| formula | symmetry | system | theory | remark | isotropic HFCC of magnesium-25 [MHz] | axial component b of the ²⁵Mg hyperfine tensor (A$_{∥}$ = A$_{iso}$ + 2b) [MHz] |
|---|---|---|---|---|---|---|
| rocksalt MgO | - | complex of Sc on the Mg site and Li on the Mg site (Sc$_{Mg}$–Li$_{Mg}$), charge +1, spin 1/2, about Cs symmetry, nucleus: Mg with 6 O at 2.01 to 2.21 Å, 2.21 Å from the atom with the most spin | PBEsol on HSE06 geometries | HSE06, which gave the structure, may spread the hole too far; the isotropic part lacks core polarization | 2.30 | -0.34 |
| 4H-SiC | P63mc | Mg on Si's site next to Sc on Si's site, 4H polytype, charge -1, spin 1, on the hexagonal site of Si and the quasi-cubic site of Si, about C1 symmetry, nucleus: Mg with 4 C at 2.06 to 2.14 Å, part of the defect, 2.09 Å from the atom with the most spin | HSE06 | the ground state is unsure; the isotropic part lacks core polarization | 5.74 | -1.60 |
| monoclinic ZrO$_{2}$ | - | complex of N on the O site and Mg on the Zr site (N$_{O}$–Mg$_{Zr}$), charge +2, spin 1/2, on the O site with 3 Zr at a mean 2.09 Å, about C1 symmetry, nucleus: Mg with 4 O at 1.94 to 2.03 Å and 1 N at 2.03 Å, part of the defect, 2.03 Å from the atom with the most spin | DD-PBE0 on HSE06 geometries | the isotropic part lacks core polarization | -11.8 | -1.47 |
| anatase TiO$_{2}$ | - | complex of Mg on the Ti site and F on the O site (Mg$_{Ti}$–F$_{O}$), charge 0, spin 1/2, about C2v symmetry, nucleus: Mg with 5 O at 2.03 to 2.17 Å and 1 F at 2.08 Å, part of the defect, 2.17 Å from the atom with the most spin | PBEsol on HSE06 geometries | this charge is never the stable one; the isotropic part lacks core polarization | 1.51 | -0.22 |
| monoclinic HfO2 | P21/c | Mg on Hf's site next to S on O's site, charge -1, spin 1/2, on the O site with 3 Hf at a mean 2.08 Å, about C1 symmetry, nucleus: Mg with 4 O at 1.95 to 2.21 Å and 1 S at 2.36 Å, part of the defect, 2.36 Å from the atom with the most spin | DD-PBE0 on HSE06 geometries | this charge is never the stable one; the isotropic part lacks core polarization | -0.87 | -0.44 |